We ran RPBE//rev-vdW-DF2 on CNC(CH3)NC(ads) → CH3CNC(ads) + CN(ads) on Ru(10-15) (remark: not checked against measurements) and found that its reaction energy at infinite separation of the adsorbed species is -0.67 eV. We ran RPBE//rev-vdW-DF2 on CH4* → CH3* + H* on Mo(111) (remark: not checked against measurements) and found that its reaction energy at infinite separation of the adsorbed species is -0.09 eV.